Simulation summary

N-diniobium pentoxide
functional: mTASK
electron effective mass m*: 0.71 mₑ
measured: Nb2O5 (α): electron mass = 4 m_e (oxygen-deficient, n-type, Seebeck effect)

RuO2 (P42/mnm), +4.5% shear strain between [100] and [001]
functional: DFT (LDA)
mean density of states in a window of roughly ±0.2 eV centred on EF: 0.570 states/eV per atom
strain energy per atom: 7.548 meV per atom
shearing stress: 5.320 GPa